DFT results

GGA-PBEsol predicts that Si impurity at the (11-23) symmetric tilt boundary with [1-100] tilt axis in hexagonal close-packed Ru (one solute per 0.83 nm² of boundary area) (remark: the same calculation in r2SCAN missed its lab check) has a solute segregation energy to the lowest-energy site from a substitutional site in bulk Ru (negative if bound) of -1.06 eV.